Calculated properties

Compound; Symmetry; System; Functional; Remark; E_form [eV/atom]
tetragonal Sr2AlNbO6; P4/mmm, #123; -; TPSS; doubtful: it includes the strain energy of another functional's geometry; -3.0
cubic AgCu2Al; F-43m, #216; -; PET-MAD-S 1.6 (machine-learned potential); -; -0.1
monoclinic MnFe2PdAs8; P2/m, #10; -; PBE; -; -0.2
TaSi2CGe2; P3m1; -; PBEsol; -; 0.3
Sb4Se3Te3; -; 2D sheet; WC; doubtful: it includes the strain energy of another functional's geometry; -0.2
InB5N3P3; Amm2; -; rVV10; -; 0.0
trigonal Hg2CdTe3; P3m1, #156; -; PBEsol; -; -0.2
hexagonal Ti3Pt3GeSi2; P-62m, #189; -; r2SCAN+rVV10; -; -1.0
tetragonal TiMn2Ir5C2; P4/mbm, #127; -; PBE; -; 0.2
K3Cl2Br; P-6m2; P-6m2 order with 25% unlike pairs; MACE-MPA-0+D3(BJ) (machine-learned potential); -; -2.1
tetragonal LiPd2Tl; I4/mmm, #139; -; SevenNet-l3i5 (machine-learned potential); -; -0.4
TiNbS3Se; P3m1; -; rev-vdW-DF2; -; -1.2
Pt4AgLiIn2; P4/mmm; -; PBE; -; -0.4
tetragonal Pb2SbF; P4/mmm, #123; -; PBEsol; -; -0.7
trigonal Ba5Nb2V2O15; P-3m1, #164; -; PBE+U; -; -3.1
rhombohedral Mg4Hg3O7; R-3m, #166; -; r2SCAN; -; -1.7
trigonal B3AlN2P2; P3m1, #156; -; MACE-MPA-0 (machine-learned potential); -; -0.5
rhombohedral Zr3HfO8; R-3m, #166; -; revPBE; -; -3.4
tetragonal LaGa3Te4; I422, #97; -; r2SCAN; -; -0.6
orthorhombic PtNi3Si4; Amm2, #38; -; MACE-MPA-0 (machine-learned potential); -; -0.5
orthorhombic Mn2AlGa2; Cmmm, #65; -; MACE-MPA-0 (machine-learned potential); -; -0.1
NbCr6Ru6B8; P6/m; -; PBE; -; -0.3
pilsenite (Bi4Te3); R-3m, #166; -; PBE+D3(BJ); -; -0.2
monoclinic In3GaSe4; Pm, #6; -; SCAN; doubtful: it includes the strain energy of another functional's geometry; -0.6